{"compound": "SrNbSbO6", "space_group": "P-31c", "method": "DFT-HSE06", "calculated bandgap energy [eV]": 4.42}
{"compound": "monoclinic SrIrVO₆", "space_group": "#5", "method": "DFT-r2SCAN", "calculated bandgap energy [eV]": 0.70}
{"compound": "rhombohedral RbK₂AsBr₆", "space_group": "#146", "method": "r2SCAN+rVV10", "calculated bandgap energy [eV]": 3.39}
{"compound": "cubic K₂PuHfO₆", "space_group": "#225", "method": "DFT-HSE06", "calculated bandgap energy [eV]": 2.16}
{"compound": "monoclinic Na₂Sb₄O₇", "space_group": "#15", "method": "DFT-HSE06", "calculated bandgap energy [eV]": 4.04}
{"compound": "monoclinic C₂H₁₀F₇N₂Ta", "space_group": "#15", "method": "DFT-HSE06", "calculated bandgap energy [eV]": 7.64}
{"compound": "tetragonal Na₂Sc₂Sb₂O", "space_group": "#139", "method": "DFT-HSE06", "calculated bandgap energy [eV]": 0.15}
{"compound": "monoclinic antimony trioxide", "space_group": "#12", "method": "r2SCAN+rVV10", "calculated bandgap energy [eV]": 2.04, "observed": "Sb2O3 (phase not stated): band gap = 4.2 eV"}
{"compound": "blödite (Na₂Mg(SO₄)₂·4H₂O)", "method": "DFT-r2SCAN", "calculated bandgap energy [eV]": 6.07}
{"compound": "Ca2Mg2As2O", "space_group": "I4/mmm", "method": "DFT-HSE06", "calculated bandgap energy [eV]": 1.74}
{"compound": "C10H9Cl4N3Pt", "space_group": "P21/m", "method": "DFT-HSE06", "calculated bandgap energy [eV]": 2.18}
{"compound": "tetragonal Pt₃Cu₁₂Au", "space_group": "#123", "method": "DFT-r2SCAN", "calculated bandgap energy [eV]": 0.00}
{"compound": "triclinic Mo₂O₂(PO₄)(P₂O₇)", "space_group": "#2", "method": "DFT-HSE06", "calculated bandgap energy [eV]": 1.44}
{"compound": "MoPt2-type VPt₂", "space_group": "#71", "method": "DFT-r2SCAN", "calculated bandgap energy [eV]": 0.00}
{"compound": "tetragonal RuAgP", "space_group": "#129", "method": "DFT-r2SCAN", "calculated bandgap energy [eV]": 0.00}
{"compound": "monoclinic RuBiSb", "space_group": "#14", "method": "DFT-HSE06", "calculated bandgap energy [eV]": 0.34}